DFT results

InMgIBrCl (Pmmm, #47) | WC (remark: doubtful: the cell and its end members may not have kept one structure) | MgInBr2Cl–MgInI2Cl mixing energy (P4/mmm endmembers as reference): 2.538 meV/atom
AlAg2La3 (P-3m1, #164) | hybrid DFT (HSE06) (remark: doubtful: it includes the strain energy of another functional's geometry) | enthalpy of formation: -0.33 eV/atom
Hg3CdTe4 (I-42m, #121), at p = 2 GPa | DFT (r2SCAN) | ΔV/V0: -4.358 %
Zn6MgO7 (Imm2, #44) | hybrid DFT (HSE06) | calculated band-gap energy: 2.65 eV